With r²SCAN ΔSCF on r²SCAN+rVV10 geometries, we obtain for a C atom (in CH3Ga; bonded to 3 H and Ga) of the adsorbed product of the step O-H* + O-GaMe2* → (O)2GaMe* + CH4 (earlier: GaMe3 binds at O-H and loses Me as CH4) on ZnO(0001) (wurtzite, hydroxylated, 5.6 bridging OH/nm²) (coverage 0.92 per nm²) (remark: its lab check passed, but had no case like this; the slab has an unscreened polarization field; the slab's own field lowers the top's lines by roughly 0.2 eV against the substrate's; the product may have lower forms) a C 1s binding energy (referenced to the vacuum level of the adsorbate-free surface, calibrated to one measured line) of 287.32 eV. Calculations on a C atom (in a molecule with no bond to the surface; bonded to 3 H and C; one of 2 alike) of intact adsorbed Et2S on silanol-terminated SiO$_2$ (α-cristobalite, (101) face) with 4.9 single ≡Si–OH sites per nm² (coverage 0.61 per nm²) with r²SCAN ΔSCF on r²SCAN+rVV10 geometries (remark: its lab check passed, but had no case like this) yield a C 1s binding energy (referenced to the vacuum level of the adsorbate-free surface, calibrated to one measured line) of 290.24 eV.